First-principles data

At the evGW0@PBEsol level, C8H8N2Se2 in C2/c (at 3 GPa) shows a calculated band gap of 2.1 eV.
At the MACE-MPA-0 (machine-learned potential) level, Zr$_3$SiO in #63 shows a lowest optical phonon at the zone centre (negative if imaginary) of 103.2 cm⁻¹.
At the MEAM (force field) level, Ni$_2$Co in #12 shows a volume of 11 Å³ per atom.
According to MACE-MPA-0 (machine-learned potential), NbZrP$_2$ in #187 (at 5 GPa) has a volume of 16 Å³ per atom.
According to r2SCAN+D3(BJ), C$_{10}$H$_{16}$N$_2$O$_2$ in #2 (at 0.5 GPa) (remark: doubtful: the cell may not be fully relaxed; without LO-TO splitting) has a highest zone-center phonon of 3453 cm⁻¹.
According to r2SCAN, CaNbVO6 in Cm (+1.5% shear strain between [010] and [100]) has a mean distance to the nearest neighbour of 1.854 Å, a shortest distance from Ca to its first shell of neighbours of 2.316 Å and a longest distance from Ca to its first shell of neighbours of 2.398 Å.
According to PBEsol, CaZn7O12 in Im-3 (+3% biaxial strain in the (001) plane) has a volume of 10 Å³ per atom.
At the v2-sregTM level, beta-plumbous oxide in #57 (at 3 GPa) shows a hole mass (harmonic mean over directions) of 1.783 m_e.